formula & case & functional & remark & electric quadrupole coupling constant C_Q of the O-17 nucleus [MHz] \\
\hline
low-density amorphous structure of InGaZnO4 at 5.24 grams per cubic centimetre & O atom (bonded to 1 In, 1 Ga and 1 Zn; 2.95 Å from the defect) at interstitial H (charge -1; as H on metal; nearest metals Ga at 1.5 Å, Zn at 2.7 Å, Ga at 2.8 Å, Ga at 3.0 Å and In at 3.0 Å) & HSE06 on r²SCAN geometries & such values missed their lab check; a learned potential made the glass; usually not the lowest form at this charge & 4.81 \\